Computed values

DFT (r2SCAN) predicts that Fr6Rb2Cu5Ag3 (space group Fmmm, No. 69) has an alloy formation enthalpy from the Pmmm parent compounds Fr3RbAg4 and Fr3RbCu4 of 1.409 meV per atom.
DFT (r2SCAN) gives Fr3RbCu3Ag (space group Fmmm, No. 69) an alloy formation enthalpy from the Pmmm parent compounds Fr3RbAg4 and Fr3RbCu4 of 1.603 meV per atom.